First-principles data

## Y8MgC4 in C2/m
r²SCAN results
mean Y Bader volume: 20.2 Å^3
mean Mg Bader volume: 45.6 Å^3
mean C Bader volume: 22.0 Å^3

## La4Rh3 in I-43d
r²SCAN results
mean La Bader volume: 23.4 Å^3
mean Rh Bader volume: 29.3 Å^3

## KTlTeCl6 in P-31c
r2SCAN+rVV10 results
mean K Bader volume: 21.9 Å^3
mean Tl Bader volume: 32.9 Å^3
mean Te Bader volume: 17.1 Å^3
mean Cl Bader volume: 34.7 Å^3

## Tl5GaBr6 in C2/m
r2SCAN+rVV10 results
mean Tl Bader volume: 32.7 Å^3
mean Ga Bader volume: 24.9 Å^3
mean Br Bader volume: 38.3 Å^3

## CaPdAu6 in P4/mmm
r²SCAN results
mean Ca Bader volume: 11.3 Å^3
mean Pd Bader volume: 16.0 Å^3
mean Au Bader volume: 19.6 Å^3

## Sr3Ga8 in Immm
r²SCAN results
mean Sr Bader volume: 20.0 Å^3
mean Ga Bader volume: 24.6 Å^3

## MgZr5Sb3 in P63/mcm
r²SCAN results
mean Mg Bader volume: 8.4 Å^3
mean Zr Bader volume: 18.6 Å^3
mean Sb Bader volume: 30.1 Å^3

## K3LaSi2O7 in P63/mmc
r²SCAN results
mean K Bader volume: 20.2 Å^3
mean La Bader volume: 18.2 Å^3
mean Si Bader volume: 2.8 Å^3
mean O Bader volume: 18.0 Å^3

## HgO2 in Pbca
r2SCAN+rVV10 results
mean Hg Bader volume: 20.1 Å^3
mean O Bader volume: 11.7 Å^3

## YSc3Rh4 in R-3m
r²SCAN results
mean Y Bader volume: 13.6 Å^3
mean Sc Bader volume: 10.4 Å^3
mean Rh Bader volume: 23.6 Å^3

## Cu2InSe2S in Cc
r²SCAN results
mean Cu Bader volume: 14.4 Å^3
mean In Bader volume: 20.0 Å^3
mean Se Bader volume: 28.7 Å^3
mean S Bader volume: 24.7 Å^3

## Gd3NiGa5 in P-62m
r²SCAN results
mean Gd Bader volume: 18.2 Å^3
mean Ni Bader volume: 16.9 Å^3
mean Ga Bader volume: 20.9 Å^3

## TiVS2 in Pmma
r²SCAN results
mean Ti Bader volume: 10.3 Å^3
mean V Bader volume: 10.6 Å^3
mean S Bader volume: 21.1 Å^3

## Rb4I3Cl in Cmmm
r2SCAN+rVV10 results
mean Rb Bader volume: 30.4 Å^3
mean I Bader volume: 62.7 Å^3
mean Cl Bader volume: 44.4 Å^3

## C12H17N4O6P in Pmn21
r2SCAN+rVV10 results
mean C Bader volume: 9.3 Å^3
mean H Bader volume: 4.1 Å^3
mean P Bader volume: 3.6 Å^3
mean O Bader volume: 18.3 Å^3
mean N Bader volume: 14.8 Å^3

## Sr5Rh3 in P63/mcm
r²SCAN results
mean Sr Bader volume: 21.9 Å^3
mean Rh Bader volume: 40.1 Å^3